r²SCAN predicts that Ta at the (10-11)[1-210] symmetric tilt grain boundary in hcp Ru (one solute atom per 0.66 nm²) (remark: only its sign was checked against measurements) has a free-surface minus interface segregation energy per solute atom (Rice-Wang, negative = embrittling), with the solute at its as-cleaved surface site of 0.34 eV and a ΔW_sep (solute at its as-cleaved surface site) of 0.08 J/m^2.
r²SCAN+rVV10 gives Ir4 cluster on Rh(111) (without surface reaction) (remark: this method missed its lab check; the slab's magnetism may be an artefact) an energy of the heaped or upright form less the flat-lying form of 0.92 eV.
r²SCAN predicts that an O vacancy with extra NH, near the a-Al2O3/a-InGa3Zn2O8 interface (a-InGa3Zn2O8 side of interface 1, d = 0.3 Å) (remark: one site in one model; the passivant doesn't stay bonded at the defect; not checked against measurements) has a free-radical NH binding energy (positive for binding), total charge +1 unchanged of 3.45 eV.
r²SCAN+rVV10 gives the reaction Si-H + NH3 → Si-NH2 + H2 of one molecule with one Si-H bond in hydrogenated amorphous silicon carbide (SiC:H) with 42% H (modelled as Si40C44H60) (at one 1.48 Å bond picked as typical, with the attacked Si bonded to 1 H, 1 C and 2 Si, and the leaving H to 1 Si) (remark: not checked against measurements; the glass is a bond-switching model) an energy of the molecular precursor state relative to the gas-phase molecule plus the empty glass of -0.22 eV.
ωB97M-V//ωB97X-D3(BJ) predicts that the gas-phase dissociative ionization e⁻ + AlMe(NHtBu) → AlMe⁺ + NHtBu + 2 e⁻ (remark: not checked against measurements) has a 0 K thermochemical limit for the reaction of 10.29 eV.
r²SCAN predicts that a potassium substitutional on gallium in hexagonal gallium nitride (M_tot = 1 μ_B at q = +1, M_tot = 2 μ_B at q = 0) (remark: the spin is unsure; may be a broken-symmetry spin state) has a configuration coordinate displacement ΔQ for the +1/0 transition of 1.84 amu^½ Å and a largest single-atom relaxation between charge states +1 and 0 of 0.14 angstrom.
HISS + one-dimensional multiphonon theory with HSE06 coupling predicts that interstitial molybdenum in baddeleyite-type hafnia (total spin moment of 0 μB in the 0 charge state and 1 μB in the -1 charge state, with a metastable structure in the 0 charge state) (remark: a lower electronic state was found; the carrier changes its orbital on the way; from an extrapolated curve; such values missed their lab check badly, and real capture can be far faster) has an electron capture cross-section σn at room temperature via direct multiphonon emission, defect charge q = 0 before capture of 2.1e-15 cm².
ωB97M-V/SMD//B3LYP-D4 gives the aqueous cleavage of the Si-O bond of SiF3-OB(OH)3⁻ (a cluster model of borosilicate glass) by HF with H3O⁺ (associative reaction path, 1 M etchant as a preformed complex, 3 added explicit waters) (remark: this method missed its lab check) a G(TS4) − G(separated reactants) for H transfer at 25 °C of -34.6 kJ/mol, a free energy of the adduct INT4 relative to the isolated reactants at 25 °C of -36.9 kJ/mol, a ΔG(TS5, Si-O breaking) at 25 °C relative to separated reactants of -26.0 kJ/mol and a G_rel of the product complex (25 °C, reference: infinitely separated reactants) of -41.2 kJ/mol.
a mean-field microkinetic model on rev-vdW-DF2 (worse than guessing on published processes) predicts that thermal ALD of Ir on Ir(111) from Ir(CH2CHCH2)3, then H2O2 (doses: 10 Pa for 2 s then 100 Pa for 10 s, with 5 s purges) (remark: this model missed its lab check; the precursor already loosens a ligand as it lands; the model has no sink for the precursor's carbon, so any that stays limits growth; self-limited growth) has a net Ir growth per cycle at 200 °C of 1.8 atoms/nm² and a net Ir growth per cycle at 300 °C of 1.8 atoms/nm².
r²SCAN predicts that non-polar orthorhombic (Pbcn) HfO2 with In on 12.5% of the cation sites and compensating vacancies on 3.12% of the O sites (stress-free, one quasi-random Hf28In4O62 cell) (remark: not checked against measurements) has a shortest cell edge in the pseudocubic setting of 4.923 angstrom, a bpc (apc ≤ bpc ≤ cpc) of 5.242 angstrom and a length of the longest pseudocubic cell edge of 5.732 angstrom.
ωB97M-V with measured sublimation enthalpies and rev-vdW-DF2's formation energy of the solid predicts that the reaction of Mo(CO)6(g) with Si2H6(g) to give MoSi2(s), 6 CO(g) and 3 H2(g) (remark: this method missed its lab check) has a ΔH_298K for the reaction of 0.25 eV.
r²SCAN+rVV10 gives the reaction Zn* + 2 F* + NH3(g) → Zn vacancy + ZnF2(NH3)(g) at a top Zn atom (originally bonded to 5 F) on ZnF2(110) surface (1.65 nm^2 surface supercell) (remark: not checked against measurements) an energy of the overall reaction per atom removed of 3.04 eV.
LDA on r²SCAN+rVV10 geometries predicts that an isolated TiO2(112) slab of 6 cation layers cleaved from bulk anatase (I41/amd) (29 Å² surface cell, 1 NH3 added to each of the top and bottom faces) (remark: not checked against measurements) has a surface energy (mean of both faces, relative to the crystal and free NH3 at 0 K) of 0.19 J/m^2 and an adsorption energy per NH3 relative to the bare film (negative if favorable) of -1.634 eV.
r²SCAN + T-matrix and Boltzmann transport predicts that a phosphorus substitutional on arsenic in zincblende gallium arsenide (F-43m, cubic) (uncharged defects, concentration 1×10^20 cm^-3) (remark: this method missed its lab check) has an avg. phonon-defect relaxation rate 1/τ_def (f = 0.5 THz) of 0.0046 ns⁻¹, an avg. phonon-defect relaxation rate 1/τ_def (f = 1 THz) of 0.082 ns⁻¹, an avg. phonon-defect relaxation rate 1/τ_def (f = 1.5 THz) of 0.55 ns⁻¹, an avg. phonon-defect relaxation rate 1/τ_def (f = 2 THz) of 3.8 ns⁻¹, an avg. phonon-defect relaxation rate 1/τ_def (f = 3 THz) of 22 ns⁻¹ and an avg. phonon-defect relaxation rate 1/τ_def (f = 4 THz) of 4.0 ns⁻¹.
ωB97M-V//ωB97X-D3(BJ) predicts that the gas-phase dissociation SnH2Me2⁻ → SnHMe2⁻ + H (remark: not checked against measurements; the ion is at best metastable) has a ΔE_diss(0 K) of 0.90 eV.
r²SCAN+rVV10//rev-vdW-DF2 gives the reaction Mo(C6H6)2* → Mo(cyclo[CCHCHCHCHCH])(C6H6)* + H* on Mo(110) precovered with 11.4 O per nm² (cell cross-section 1.75 nm^2) (remark: the same calculation in rev-vdW-DF2 missed its lab check on clean surfaces' barriers; the layer has a lower arrangement that the search missed; the barrier may be too high, as the path starts above the reactants' lowest state; the layer rearranges into a higher form than its reference, and a lower one may exist) an Ea,app (from the gas-phase reactant) of -0.89 eV.
r²SCAN+rVV10 gives HBr/SiO2(0001) (α-quartz, 3.5 molecules nm⁻² adsorbed on the clean siloxane-bridged surface) (1.44 nm^2 surface supercell) (remark: a rebuilt layer, which a real surface needn't reach; from a provisional projection) a Br-Si ICOHP (avg.), added Br attached to 1 Si of -7.14 eV and an ICOBI bond index of the Br–Si bonds, averaged over added Br with Si coordination number 1 of 0.90.
r²SCAN+rVV10 gives a free-standing (011) slab of polar orthorhombic (Pca21) ZrO2 with 8 cation layers (polar axis [001], HCl-covered surfaces (3 HCl/38 Å² each)) (remark: not checked against measurements; it may have no barrier to the lower form; only metastable) a distance between cation planes 7 and 8, counting from the positively polarised side of 1.597 angstrom.
r²SCAN+rVV10 predicts that tetragonal (P42/nmc) Hf0.5Zr0.5O2 with Gd on 6.25% of the cation sites, Ga on 6.25% of the cation sites and compensating vacancies on 3.12% of the O sites (stress-free, one quasi-random Hf14Zr14Gd2Ga2O62 cell) has a Z*(Gd), mean of 4.04 e, a Z*(Hf), mean of 5.22 e, a Z*(Zr), mean of 5.32 e, a Z*(Ga), mean of 3.25 e and a Z*(O), mean of -2.62 e.
harmonic transition-state theory on optB88-vdW//rev-vdW-DF2 gives the elementary step COH* + * → OH* + C* on W(110) (remark: the same calculation in rev-vdW-DF2 missed its lab check on barriers) a log10(k1/s⁻¹), forward step, T = 200 °C of 5.4, a log10(k1/s⁻¹), forward step, T = 300 °C of 6.6, a log10(k1/s⁻¹), forward step, T = 400 °C of 7.5 and a lg(k_rev/s⁻¹) at 300 °C, site-normalised, unit coverages of -3.9.
RPBE predicts that a substitutional ruthenium dopant in tantalum (Im-3m, cubic) (remark: the same calculation in PBEsol missed its lab check) has a diagonal component of the isotropic elastic dipole tensor, P11 = P22 = P33 (positive for lattice expansion) of -6.5 eV.
TASK predicts that In on Hf's site near the interface of amorphous HfO2 on amorphous InGaZn4O7 (0.7 Å into the amorphous HfO2 from interface 1, at a site bonded to 5 O) (remark: one site in one model; the same calculation in HSE06 missed its lab check) has a (+1/-1) charge transition level above the a-InGaZn4O7 VBM of 0.50 eV.
CCSD(T)//PBE0-D3(BJ) predicts that the gas-phase reaction SiBr2(CH3)2 → C2H6 + SiBr2 (remark: not checked against measurements) has a molar reaction enthalpy at 298 K of 208.0 kJ/mol.
LC-ωPBE-D3(BJ)/SMD//B3LYP-D4 predicts that the aqueous cleavage of the Si-H bond of SiH(SiH3)2-H (a cluster model of silicon) by water (helped by F⁻) (explicit solvation by 3 further H2O, 1 mol dm⁻³ etchant, by an associative mechanism) (remark: this method missed its lab check) has a complexation free energy at 25 °C (reactant complex minus separated reactants) of 31.4 kJ/mol, a G_rel of the 1st TS (Si–O formation with 2-fold H transfer, 25 °C, separated reactants as reference) of 101.0 kJ/mol, a free energy ΔG of the reaction intermediate referenced to infinitely separated reactants (adduct, 25 °C) of 103.4 kJ/mol, a Gibbs free energy of TS2 (Si–H cleavage and 2 H transfers) relative to the separated reactants at 25 °C of 114.7 kJ/mol and a G_rel of the product complex (25 °C, reference: infinitely separated reactants) of -19.7 kJ/mol.
r²SCAN+rVV10 gives Si:ZrO2 (monoclinic P21/c, 12.5% cation substitution, dopants clustered on adjacent sites) (Zr28Si4O64 cell at its equilibrium lattice parameters) (remark: the monoclinic phase is strongly distorted) a monoclinic angle of 97.6 ° and a volume per cation site of 34.56 Å³.
HSE gives the hafnium vacancy in hafnon (hafnium silicate) (M_tot = 1 μ_B at q = +1, M_tot = 0 μ_B at q = 0) an E(1+/0) - E_VBM of 0.97 eV and an E_CBM - E(1+/0) of 6.27 eV.
r²SCAN with semicore states predicts that an O atom (bonded to 2 In and 1 Ga at 1.88 to 2.16 Å) in reduced-density amorphous InGaZnO4 (ρ = 5.24 g cm⁻³) (melt-quench model no. 8, without defects) (remark: such values missed their lab check; a learned potential made the glass) has a nuclear quadrupole coupling constant C_Q of ¹⁷O of 3.41 MHz.
B2GP-PLYP-D3(BJ)//ωB97X-D3(BJ) predicts that the dipolar dissociation (DD) channel e⁻ + WF2(OH) → F⁻ + [WF(OH)]⁺ + e⁻ (gas phase) (remark: not checked against measurements; a ground state's spin is unsure) has a 0 K thermochemical limit for the reaction of 9.58 eV.
transition-state theory on PBEsol with r²SCAN+rVV10's prefactor gives a single fluorine atom on the (111) face of copper (remark: the same calculation in r2SCAN+rVV10 missed its lab check on barriers) a jump rate per path along the easiest diffusion direction at 25 °C of 7.7e+10 s⁻¹ and a jump rate per path along the easiest diffusion direction at 100 °C of 1.7e+11 s⁻¹.
harmonic transition-state theory on RPBE//rev-vdW-DF2 predicts that cyclo[CH2CH2CHCHCH2CHCHCH]* + * → cyclo[CCH2CH2CHCHCHCH2CH]* + H* on IrAl(110) (Al/Ir-terminated) has a log10(k1/s⁻¹), forward step, T = 200 °C of 8.9, a log10(k1/s⁻¹), forward step, T = 300 °C of 9.6, a log10(k1/s⁻¹), forward step, T = 400 °C of 10.1 and a lg(k_rev/s⁻¹) at 300 °C, site-normalised, unit coverages of 6.3.
LAK ΔSCF on r²SCAN geometries gives an added F atom (bonded to 1 Ti at 1.92 Å and 1 Hf at 2.61 Å with an angle of 129°; 1.9 Å into the amorphous HfO2 from the electrode's outer plane) at F on O's site (1.9 Å into the amorphous HfO2 from the electrode's outer plane) in a stack of a-HfO2 between two TiN(001) contacts (5.2 extra O/nm²) (remark: atoms' shifts narrowly missed their lab check; one small model of the interface; the stack has a lower, rebuilt form; the oxide's binding energies are probably too high) a Fermi-level-referenced F 1s binding energy (calibrated with one measured line) of 684.25 eV.
CCSD(T)//ωB97X-D3(BJ) gives the gas-phase dissociative electron attachment e⁻ + GaH2(OiPr) → GaH(OiPr) + H⁻ (remark: not checked against measurements) a 0 K thermochemical limit for the reaction of 2.70 eV.